## tetragonal CuLiO<sub>2</sub> in I4/m
r2SCAN+U results
calculated E<sub>g</sub>: 1.35 eV

## MgIn2GeAsP3 in Cm
HSE06 hybrid DFT results
calculated E<sub>g</sub>: 1.77 eV

## orthorhombic AsGaGe<sub>2</sub>Si<sub>4</sub> in Pmm2
HSE06 hybrid DFT results
calculated E<sub>g</sub>: 0.76 eV

## orthorhombic Ge<sub>2</sub>N<sub>6</sub>TiZn<sub>3</sub> in Pna2<sub>1</sub>
HSE06 hybrid DFT results
calculated E<sub>g</sub>: 3.94 eV

## MgAl2GeO6 in R3
r2SCAN+U results
calculated E<sub>g</sub>: 5.33 eV

## monoclinic O<sub>7</sub>SrTi<sub>3</sub> in P2<sub>1</sub>/m
HSE06 hybrid DFT results
calculated E<sub>g</sub>: 4.23 eV

## MgSe2O5 in Pbcn
HSE06 hybrid DFT results
calculated E<sub>g</sub>: 4.38 eV

## orthorhombic Na<sub>2</sub>O<sub>7</sub>W<sub>2</sub> in Cmc2<sub>1</sub>
DD-r2SCANH with spin-orbit coupling results
calculated E<sub>g</sub>: 4.36 eV